[MACE-MPA-0 (machine-learned potential)] Co3PdGe4 [C2/m], (100) surface, 5.8 Å film: surface energy σ = 1.79 J/m2
[PBE] CaF2-type nickel disilicide (110) surface, thickness t = 17.3 Å: surface energy σ = 1.10 J/m2
[PET-OMAD-S (machine-learned potential)] Zr3WRu2Si3 (010) surface [Amm2, No. 38], thickness t = 11.9 Å: surface energy σ = 2.52 J/m2
[AM05] ZrO2 (zirconium dioxide) [Pnma, No. 62], (010)-oriented surface, thickness t = 5.1 Å (remark: doubtful: it includes the strain energy of another functional's geometry): surface energy σ = 1.60 J/m2; vs measured: ZrO2 (amorphous): mean surface energy 0.7 J/m² (surface enthalpy, derived from experimental data)